| Formula | Space group | System | experimental value | Theory | Result |
|---|---|---|---|---|---|
| CoCuAl₅ | No. 8 | uniaxially strained by +2.4% along [010] | - | DFT-PBEsol | cell volume per atom 14.3 Å³ per atom |
| AlB₂As₃ | No. 187 | - | - | PBE+D3(BJ) | ΔH_f 0.29 eV/atom |
| InAl2P3 | Imm2 | - | - | GFN1-xTB (tight binding) | cell volume per atom 23.0 Å³ per atom |
| rutile HfO2 | P42/mnm | +3% biaxial strain in the (001) plane, other dimensions held | unstrained HfO2 (phase not stated): smallest direct gap = 5.9 eV | HSE06@PBE | computed direct gap E_g,dir 5.532 eV |